At the MACE-MPA-0 (machine-learned potential) level, AuPd3In2 (space group Amm2, No. 38) (remark: without LO-TO splitting) shows a highest phonon wavenumber at q = 0 (without LO–TO splitting) of 158 cm⁻¹.

According to r2SCAN, A15 Nb3Ir (under biaxial strain of +0.5% in the (001) plane) (remark: without LO-TO splitting) has a highest phonon wavenumber at q = 0 (without LO–TO splitting) of 301 cm⁻¹.

According to MACE-MPA-0 (machine-learned potential), RhCu (space group Pm-3m) (remark: without LO-TO splitting) has a highest phonon wavenumber at q = 0 (without LO–TO splitting) of 212 cm⁻¹.

At the HSE06 level, CdSiF6 (space group R-3, No. 148) ((10-10) biaxial strain, ε∥ = +2%, ε⊥ = 0) (remark: without LO-TO splitting) shows a highest phonon wavenumber at q = 0 (without LO–TO splitting) of 706 cm⁻¹.

At the PET-MAD-S 1.6 (machine-learned potential) level, anti-CdI2-type Ti2O (space group P-3m1, No. 164) (remark: without LO-TO splitting) shows a highest phonon wavenumber at q = 0 (without LO–TO splitting) of 470 cm⁻¹.

At the r2SCAN level, VB2 (space group R-3m, No. 166) (+0.8% [0001] uniaxial strain) (remark: without LO-TO splitting) shows a highest phonon wavenumber at q = 0 (without LO–TO splitting) of 992 cm⁻¹.

According to r2SCAN+D3(BJ), Ba4Te3Se (space group Pm-3m) (remark: without LO-TO splitting) has a highest phonon wavenumber at q = 0 (without LO–TO splitting) of 115 cm⁻¹.

In the lab, unstrained BeO (bromellite, P63mc) shows a highest zone-centre phonon of 1097 cm⁻¹ (Raman). According to PBEsol, α-BeO (shear strain of +3.6% between the [0001] and [1-100] directions) (remark: without LO-TO splitting) has a highest phonon wavenumber at q = 0 (without LO–TO splitting) of 873 cm⁻¹.

At the r2SCAN level, CsScTe2 (space group R3m, No. 160) (remark: without LO-TO splitting) shows a highest phonon wavenumber at q = 0 (without LO–TO splitting) of 235 cm⁻¹.

According to vdW-DF3-opt1, GeF4 (space group I-43m, No. 217) (remark: without LO-TO splitting) has a highest phonon wavenumber at q = 0 (without LO–TO splitting) of 721 cm⁻¹.

According to GAM, B2NP (space group Pmc21, No. 26) (remark: without LO-TO splitting) has a highest phonon wavenumber at q = 0 (without LO–TO splitting) of 960 cm⁻¹.

At the PBEsol level, Ti4W3Al (space group Pmmm, No. 47) (remark: without LO-TO splitting) shows a highest phonon wavenumber at q = 0 (without LO–TO splitting) of 345 cm⁻¹.